| crystal | case | method | remark | result |
|---|---|---|---|---|
| a 4-layer stack of MoSi2N4 in AbBcBbA BcCaCcB AbBcBbA BcCaCcB stacking | sites lettered from the bottom, anions in capitals | HSE06 on r2SCAN+rVV10 geometries | not checked against measurements | theoretical energy gap 2.22 eV |
| a (111) superlattice of rock-salt MgO and CaO | 1 and 1 cation planes in turn, stress-free, space group R-3m | DD-PBE0 on r2SCAN+rVV10 geometries | not checked against measurements | theoretical energy gap 7.14 eV |
| wurtzite GaN with 8.33% Zn and 8.33% Sn on the cation sublattice | relaxed lattice parameters and positions (zero stress), one Ga40Zn4Sn4N48 SQS, no configurational averaging | LDA | the same calculation in HSE06 missed its lab check | theoretical energy gap (counting any defect levels) 1.16 eV |
| rocksalt-structured ZnO with substitutional Cd at a cation fraction of 4.17% | relaxed lattice parameters and positions (zero stress), one Zn46Cd2O48 SQS, no configurational averaging | HSE06 on r2SCAN+rVV10 geometries | this method missed its lab check | theoretical energy gap (counting any defect levels) 2.52 eV |
| polar o-HfO2 with 3.12% of the cations replaced by Mg and 1.56% of the O sites left vacant as compensation | (001) film, equibiaxial strain +2%, one SQS realization, cell contents Hf31MgO63 | HSE06 on r2SCAN+rVV10 geometries | not checked against measurements | theoretical energy gap (counting any defect levels) 5.35 eV |
| Sc-substituted m-phase HfO2 (P21/c) with a Sc cation fraction of 12.5% and a compensating O-vacancy fraction of 3.12% | epitaxially strained to the (001) plane of the polar phase at -2% biaxial strain, in its own lowest-energy orientation, single Hf28Sc4O62 SQS | HSE06 on r2SCAN+rVV10 geometries | not checked against measurements | theoretical energy gap (counting any defect levels) 5.17 eV |
| 5-layer stack of WSe2 in AbA BcB CaC BcB CbC stacking | anion positions in capital letters, lowest atomic plane first | rev-vdW-DF2 with spin-orbit coupling | not checked against measurements | theoretical energy gap 0.91 eV |
| Al0.67Sc0.33N (wurtzite), B content 16.7% of cation sites | (0001) thin film, in-plane biaxial strain -3%, one Al24Sc16B8N48 quasirandom supercell, homogeneous ferroelectric switching along the path through the planar h-BN-like configuration | HSE06 on r2SCAN+rVV10 geometries | - | theoretical energy gap (at the transition state) 3.37 eV |
| 8-formula-unit brookite TiO2 cell containing 2 Ga in place of Ti and 1 vacant O site | relaxed to zero stress, lowest-energy configuration sampled, SG P1 | HSE06 on r2SCAN+rVV10 geometries | not checked against measurements; the brookite cell's phonons weren't tested | theoretical energy gap 4.23 eV |
| zinc blende GaN with Ca on 8.33% of the cation sites and Hf on 8.33% of the cation sites | stress-free, one quasi-random Ga40Ca4Hf4N48 cell | HSE06 on r2SCAN+rVV10 geometries | this method missed its lab check | theoretical energy gap (counting any defect levels) 2.63 eV |
| Ti-doped polar orthorhombic ZrO2 (Pca2₁) with Ti on 6.25% of cation sites | (001) film, equibiaxial strain -3%, one SQS realization, cell contents Zr30Ti2O64 | HSE06 on r2SCAN+rVV10 geometries | not checked against measurements | theoretical energy gap (counting any defect levels) 4.74 eV |
| Si-substituted Pbca Hf0.5Zr0.5O2 (antipolar orthorhombic), Si/(all cations) = 6.25% | epitaxially strained to the (001) plane of the polar phase at -3% biaxial strain, in its own lowest-energy orientation, single Hf15Zr15Si2O64 SQS | HSE06 on r2SCAN+rVV10 geometries | not checked against measurements | theoretical energy gap (counting any defect levels) 5.27 eV |
| wurtzite GaN with Be on 8.33% of the cation sites and O on 8.33% of the anion sites | stress-free, one quasi-random Ga44Be4N44O4 cell | r2SCAN+rVV10 | the same calculation in HSE06 missed its lab check | theoretical energy gap (counting any defect levels) 2.48 eV |
| HfO2, o-phase, Pbca, antipolar | epitaxially strained to the (111) plane of the polar phase at +2% biaxial strain, in its own lowest-energy orientation | HSE06 on r2SCAN+rVV10 geometries | not checked against measurements | theoretical energy gap 5.89 eV |
| Mo-substituted orthorhombic Pca2_1 HfO2 (Mo on 12.5% of cation sites) compensated by vacancies on 6.25% of cation sites | fully relaxed, one Hf26Mo4O64 SQS, uniform switching through the tetragonal P4_2/nmc structure | HSE06 on r2SCAN+rVV10 geometries | the tetragonal structure is distorted | theoretical energy gap (at the transition state) 3.09 eV |
| Al0.75Sc0.25N (wurtzite), Y content 16.7% of cation sites | (0001) film, equibiaxial strain -2%, one SQS realization, cell contents Al28Sc12Y8N48 | HSE06 on r2SCAN+rVV10 geometries | this method missed its lab check | theoretical energy gap (counting any defect levels) 4.26 eV |
| Sc-substituted m-phase HfO2 (P21/c) with a Sc cation fraction of 6.25% and a compensating O-vacancy fraction of 1.56% | epitaxially strained to the (001) plane of the polar phase at -3% biaxial strain, in its own lowest-energy orientation, single Hf30Sc2O63 SQS | HSE06 on r2SCAN+rVV10 geometries | not checked against measurements | theoretical energy gap (counting any defect levels) 5.24 eV |
| antipolar o-ZrO2 (Pbca) containing 6.25% Al and 6.25% Ga on a cation basis plus compensating V_O on 3.12% of the O sublattice | relaxed lattice parameters and positions (zero stress), one Zr28Al2Ga2O62 SQS, no configurational averaging | HSE06 on r2SCAN+rVV10 geometries | not checked against measurements | theoretical energy gap (counting any defect levels) 5.33 eV |
| Ti-doped polar orthorhombic ZrO2 (Pca2₁) with Ti on 12.5% of cation sites | unstressed, one Zr28Ti4O64 SQS, uniform polarization inversion, SA-type oxygen displacement across the cation planes, Pbcm structure on the path | HSE06 on r2SCAN+rVV10 geometries | - | theoretical energy gap (at the transition state) 4.67 eV |
| Pca2₁ Hf0.5Zr0.5O2 | film orientation (001), biaxial strain +1%, one Hf16Zr16O64 SQS, switching path: uniform, via Pbcm, oxygen through the cation planes | HSE06 on r2SCAN+rVV10 geometries | - | theoretical energy gap (at the transition state) 5.60 eV |
| vdW heterojunction of 1L ZrS2 on 1L GaSe with antiparallel AbbA-BaC stacking order | registry given bottom first, anions in caps, strained to a shared lattice constant a | HSE06 on r2SCAN+rVV10 geometries | not checked against measurements | theoretical energy gap 1.27 eV |
| zinc blende AlN doped with 50% Lu on the cation sites | relaxed lattice parameters and positions (zero stress), one Al24Lu24N48 SQS, no configurational averaging | HSE06 on r2SCAN+rVV10 geometries | this method missed its lab check | theoretical energy gap (counting any defect levels) 3.71 eV |
| HfO2 in the P21/c phase with Zr/(total cations) = 25% and the dopants filling adjacent cation sheets one at a time perpendicular to the polar cell's a axis | variable-cell relaxation to zero stress, Hf24Zr8O64 supercell | HSE06 | - | theoretical energy gap (counting any defect levels) 5.45 eV |
| TiO2 in its rutile form | (101) film, 50% of the mismatch with RhO2 accommodated elastically, space group P21/c | HSE06 on r2SCAN+rVV10 geometries | not checked against measurements | theoretical energy gap 3.42 eV |